{"compound": "orthorhombic IrY2B6", "space_group": "Pbam, no. 55", "method": "DFT (r2SCAN)", "colour CIELAB (L*)": 71, "colour CIELAB (a*)": 0.00, "colour CIELAB (b*)": 2, "colour CIELAB (C*)": 2}